DFT results

## a-Al0.8Si0.2O1.37N0.15 on GaN
r2SCAN with hybrid band edges results
remark: a learned potential made the glass
hole barrier: 0.919 eV

## a-Al2O3–ScW interface
r2SCAN with HSE06 band edges results
remark: a learned potential made the glass; doubtful
hole barrier: 4.956 eV

## post-perovskite CaPtO3(010) covered by orthorhombic SrH2(001)
r2SCAN+rVV10 results
work of separation: 2.61 J/m²
shortest distance across: 1.57 Å
interface dipole: -2.48 eV

## LiF(001)/TiN(001) interface
r2SCAN+rVV10 results
remark: this method failed a lab check: a work of adhesion's change between two substrates
work of separation: 0.44 J/m²
work of adhesion (at most twice the metal's surface energy): 0.44 J/m²
contact angle: 139 degrees

## As_Si at the Ti5Si3(10-11)/Si(001) interface, 1.69 x 10^14 cm^-2
r2SCAN results
remark: another sort of site lies lower; an idealized interface; this method failed its lab check
electron barrier: 0.11 eV
hole barrier: 0.67 eV

## junction between ZnMgS (75% Zn) and CdMgS (68.75% Cd) on ZnSe(001)
HSE06 with spin–orbit coupling results
electron barrier from the first layer into the second: -0.714 eV
hole barrier from the first layer into the second: 0.112 eV
calculated first layer's gap: 3.283 eV
calculated second layer's gap: 2.681 eV

## vertical SnSb2Te4/In2Se3-oct heterostructure of monolayers
r2SCAN+rVV10 with HSE06 band edges results
remark: unreliable, as it has next to no gap
electron barrier from the lower sheet into the upper: 0.776 eV

## ML InSe/Ir(100) interface
r2SCAN+rVV10 results
unrelaxed work of separation: 2.025 J/m²
spacing: 2.292 Å
work function of the contact: 5.748 eV
change of vacuum level on adding the sheet: -1.005 eV

## junction between LaAl0.5Lu0.5O3 and NaTaO3 on SrTiO3(001)
a dielectric-dependent hybrid with spin–orbit coupling results
remark: this method failed a lab check: barrier for electrons
electron barrier from the first layer into the second: -2.617 eV

## vertical SnS/MoSeS heterostructure of monolayers
HSE06 with r2SCAN's spin-orbit shift results
calculated lower sheet's gap: 1.938 eV
calculated upper sheet's gap: 2.126 eV

## junction between SiGe (46.875% Ge) and Ge on Ge(001)
HSE06 with spin–orbit coupling results
electron barrier from the first layer into the second: 0.373 eV
hole barrier from the first layer into the second: -0.303 eV
calculated first layer's gap: 0.646 eV
calculated second layer's gap: 0.716 eV

## crystalline Ti3ZrC4 on amorphous ZrO2 with 2 O/nm² between them
r2SCAN with HSE06 band edges results
remark: a learned potential made the glass; doubtful
hole barrier: 4.272 eV

## amorphous Si0.6P0.4O2.2 on GaN
dielectric-dependent PBE0 results
remark: a learned potential made the glass
calculated insulator gap: 9.764 eV

## P-6m2 NbN(10-11) on C2/c Y2MoO6(110)
r2SCAN+rVV10 results
remark: this method failed a lab check: work of separation
work of separation: 2.76 J/m²

## Te incorporated on As or P sites at the In0.5Ga0.5As/InP(001) heterojunction interface, 1.43 x 10^14 cm^-2
HSE06 results
energy relative to the main interface site (in place of P, in the interior of InP): 0.12 eV
energy relative to the main interface site (in place of P, in the second atomic layer of InP): 0.03 eV
energy relative to the main interface site (in place of As, in the first atomic layer of In0.5Ga0.5As): 0.00 eV
energy relative to the main interface site (in place of As, in the interior of In0.5Ga0.5As): -0.06 eV

## orthorhombic ZnSb(010) covered by tetragonal HfH2(101)
r2SCAN+rVV10 results
remark: this method failed a lab check: work of separation
work of separation: 1.24 J/m²